Calculated properties

vdW-DF2 run on Ti3InN [Cmmm], S substituting for N, 1 in 6 finished: near-Fermi-level density of states (DOS, window half-width ≈ 0.4 eV) = 0.747 states/eV per atom
r2SCAN meta-GGA run on Ti4In2C [I41/amd], Mo-on-Ti substitution (13-fold site), 1 in 16 finished: near-Fermi-level density of states (DOS, window half-width ≈ 0.4 eV) = 0.687 states/eV per atom
BLYP run on K2LaRuO6 [Fm-3m] finished: near-Fermi-level density of states (DOS, window half-width ≈ 0.4 eV) = 0.490 states/eV per atom
DFT-LDA run on TiMnTe4 [P-3m1] finished: near-Fermi-level density of states (DOS, window half-width ≈ 0.4 eV) = 0.680 states/eV per atom, spin polarization near the Fermi level = -17.59 %, maximum spin magnetic moment on a single atom = 2.792 μB
HSEsol run on SrMg6Zn4 [P-6m2] (remark: doubtful) finished: near-Fermi-level density of states (DOS, window half-width ≈ 0.4 eV) = 0.307 states/eV per atom
r2SCAN+SOC run on Hf5CN4 [I4/mmm], neutral Hf vacancy defect (next to 1 C and 5 N), 50-atom cell finished: near-Fermi-level density of states (DOS, window half-width ≈ 0.4 eV) = 0.233 states/eV per atom
HISS run on Zr2TiNbN4 [P-6m2], neutral antisite Zr on the Nb sublattice, 72-atom cell finished: near-Fermi-level density of states (DOS, window half-width ≈ 0.4 eV) = 0.285 states/eV per atom
r2SCAN+SOC run on La2Cu2GeSn [P-6m2], neutral La vacancy, 24-atom cell (remark: doubtful) finished: near-Fermi-level density of states (DOS, window half-width ≈ 0.4 eV) = 0.541 states/eV per atom
DFT (PBEsol) run on LaAg2Zn10 [P-1] (remark: doubtful) finished: near-Fermi-level density of states (DOS, window half-width ≈ 0.4 eV) = 0.370 states/eV per atom
DFT (PBEsol) run on HfFe4Pt [F-43m] finished: near-Fermi-level density of states (DOS, window half-width ≈ 0.4 eV) = 0.983 states/eV per atom, spin polarization near the Fermi level = -21.86 %, maximum spin magnetic moment on a single atom = 1.962 μB
HSE06 hybrid DFT run on TaPd2 [Immm], In-on-Ta substitution, 1 in 9 finished: near-Fermi-level density of states (DOS, window half-width ≈ 0.4 eV) = 0.433 states/eV per atom
WC run on NiAl2O4 [I41/amd], Bi-on-Ni substitution, 1 in 4 finished: near-Fermi-level density of states (DOS, window half-width ≈ 0.4 eV) = 0.300 states/eV per atom, spin polarization near the Fermi level = -99.85 %, total magnetization of the cell = 5 μB, maximum spin magnetic moment on a single atom = 1.475 μB
r2SCAN meta-GGA run on TiV4W [F-43m] finished: near-Fermi-level density of states (DOS, window half-width ≈ 0.4 eV) = 1.400 states/eV per atom
r2SCAN-L run on Cr2PtRh5 [Fmm2], close pair finished: near-Fermi-level density of states (DOS, window half-width ≈ 0.4 eV) = 1.073 states/eV per atom, spin polarization near the Fermi level = 29.33 %, total magnetization of the cell = 6.809 μB, maximum spin magnetic moment on a single atom = 2.402 μB
SG4 run on La8GeSe7 [I4/mmm], neutral antisite Ge on the Se sublattice (site 1 of 3), 32-atom cell finished: near-Fermi-level density of states (DOS, window half-width ≈ 0.4 eV) = 0.509 states/eV per atom
r2SCAN meta-GGA run on UCuSb2 [P4/nmm] finished: near-Fermi-level density of states (DOS, window half-width ≈ 0.4 eV) = 0.814 states/eV per atom, spin polarization near the Fermi level = 75.82 %, maximum spin magnetic moment on a single atom = 2.460 μB
LDA (VWN) run on AgRh3Pt5 [Fmm2] finished: near-Fermi-level density of states (DOS, window half-width ≈ 0.4 eV) = 1.609 states/eV per atom
DFT (PBEsol) run on hexagonal TiB2, Pt-on-Ti substitution, 1 in 8 finished: near-Fermi-level density of states (DOS, window half-width ≈ 0.4 eV) = 0.200 states/eV per atom
r2SCAN meta-GGA run on Hf2Ta3VC6 [P3m1], neutral Ta vacancy defect (site 2 of 3), 48-atom cell finished: near-Fermi-level density of states (DOS, window half-width ≈ 0.4 eV) = 0.260 states/eV per atom
DFT-LDA run on WTiSn2S8 [C2/m], neutral Sn vacancy defect, 24-atom cell finished: near-Fermi-level density of states (DOS, window half-width ≈ 0.4 eV) = 0.390 states/eV per atom
DFT-LDA run on Sn2Te3 [R-3m], neutral interstitial H, 35-atom cell finished: near-Fermi-level density of states (DOS, window half-width ≈ 0.4 eV) = 0.497 states/eV per atom
v2-sregTM run on rhombohedral Sb [R-3m] finished: near-Fermi-level density of states (DOS, window half-width ≈ 0.4 eV) = 0.186 states/eV per atom
r2SCAN+rVV10 run on AuAgBiSe3 [P21/m] finished: near-Fermi-level density of states (DOS, window half-width ≈ 0.4 eV) = 0.396 states/eV per atom
DFT-LDA run on Co4W2Si3Ge [Amm2] finished: near-Fermi-level density of states (DOS, window half-width ≈ 0.4 eV) = 0.741 states/eV per atom, enthalpy of mixing ΔH_mix from the I4/mmm end members Co2WSi2 and Co2WGe2 = 2.498 meV atom⁻¹